compound; symmetry; case; functional; remark; result
Ti2Nb7MoTe16; P-6m2; (0001) surface; r2SCAN; -; surface energy per unit area 0.48 J/m^2
Ta30Ir7Cu3; Pmmm, orthorhombic; -; r2SCAN; -; computed electronic band gap 0.00 eV
NdNi2SbO6; C2/m, monoclinic; -; r²SCAN+U+rVV10; 4f moments left out; "largest local moment 1.68 μ_B; magnetic polarization J 0.00 T; energy change from FM to the most stable non-FM ordering -2 meV per magnetic atom"
Ba3WInP4; P212121, orthorhombic; -; r2SCAN; -; computed electronic band gap 0.00 eV
MgAl2GeN4; Pmn21, orthorhombic; -; r2SCAN; -; formation energy -1.18 eV atom⁻¹
Fe3H; I4/mmm, tetragonal; -; r2SCAN; -; "density ρ 7.49 g/cm^3; ΔE vs. competing phases 39 meV/atom; atomisation energy per atom 4.04 eV atom⁻¹; electronic density of states at the Fermi level N(EF) 0.37 per eV per atom"
Na14LaTcSi4O20; I-4, tetragonal; -; r2SCAN; -; mean atomic volume 13.0 Å³ per atom
Zr4Co2In4Sn; P2/m; -; r2SCAN; -; formation energy -0.41 eV atom⁻¹
FeCuGa; P63/mmc, hexagonal; -; r2SCAN; -; "shear modulus G 55 GPa; E 145 GPa"
LaNi2As2; I4/mmm; -; r2SCAN; -; formation energy -0.90 eV atom⁻¹
Au2ScRuO6; Pmma, orthorhombic; -; r2SCAN; the magnetic order is undecided; net magnetization 0.10 μB/atom
Co2SiO4; Fddd, orthorhombic; -; a test of r²SCAN's magnetic order (no splitting calculated); not an altermagnet; average altermagnetic spin splitting (HSE06) 0.000 eV